Computed values

Formula & Case & Functional & ⟨d(H–Zn)⟩ (defect H, 2 neighbors, 64-site cell, 1 k-point) [Å] \\
\hline
cubic ZnTe & H–vacancy complex (H_i–V_Te), C2v-symmetric defect, net charge +1 & HSE06 at r2SCAN's lattice & 1.799 \\